DFT results

[r²SCAN+rVV10] cubic CsVBr3 [Pm-3m]: formation energy = -1.58 eV/atom
[r2SCAN] BiMg2AlO6 [C2/m]: formation energy = -2.13 eV/atom